Simulation summary

When the reaction O-H* + ZrCp(NMe2)3 → O-Zr(NMe2)3* + CpH (first ligand exchange) on OH-terminated α-cristobalite SiO$_2$(101) with 4.9 OH nm⁻² as single silanols (slab area 1.63 nm² per cell) is calculated with HSE06-D3(BJ)//r²SCAN+rVV10 with a ωB97M-V cluster correction (remark: not checked against measurements), the binding energy of the reactant to the surface (negative if bound) is -1.10 eV.